Q: What does r2SCAN give for columbite calcium metaniobate?
A: The density is 4.72 g/cm³, the energy above competing phases is -34 meV/atom and the cohesive energy is 6.66 eV/atom.
Experiment gives it a density of 4.72 g/cm³.

Task: estimate the r2SCAN+rVV10 result for γ-triphosphorus pentanitride.
Answer: density 3.57 g/cm³ and cohesive energy 4.58 eV/atom
Experiment gives it a density of 3.65 g/cm³ (γ).